Calculated properties

Within r2SCAN, CaSn$_2$Te$_3$ (Immm, no. 71) is found to have a formation energy per atom of -0.8 eV/atom. Ge$_4$Sb$_2$SeTe$_5$ (Pm, no. 6) was studied in rVV10, where its formation energy per atom equals 0.0 eV/atom. Ru$_6$TaTi$_5$ (Immm, no. 71) was studied in HSE06 (remark: doubtful: it includes the strain energy of another functional's geometry), where its formation energy per atom equals -0.9 eV/atom. Within PBEsol, Ta2NbRu2Cu (P4mm) is found to have a formation energy per atom of -0.1 eV/atom. Ti$_2$W (I4/mmm, no. 139) was studied in optB88-vdW (remark: doubtful: it includes the strain energy of another functional's geometry), where its formation energy per atom equals 0.0 eV/atom. Ni4CuAuAl10 (C2) was studied in PBEsol, where its formation energy per atom equals -0.3 eV/atom. χ-Co$_3$W was studied in LAK (remark: doubtful: it includes the strain energy of another functional's geometry), where its formation energy per atom equals 0.3 eV/atom. Within SevenNet-0 (machine-learned potential), Ni$_2$Si$_2$TiW (P2$_1$/m, no. 11) is found to have a formation energy per atom of -0.7 eV/atom. Within vdW-DF2, MnNi3Ga2 (P-3m1) (remark: doubtful: it includes the strain energy of another functional's geometry) is found to have a formation energy per atom of -0.1 eV/atom. RhTeS2 (R-3m) was studied in PBEsol, where its formation energy per atom equals -0.3 eV/atom. Br$_3$Cl$_3$Cs$_2$KMo (Fmm2, no. 42) was studied in HSE06, where its formation energy per atom equals -1.7 eV/atom. Pd$_2$Sc$_2$Sn (P4/mbm, no. 127) was studied in r2SCAN, where its formation energy per atom equals -0.9 eV/atom.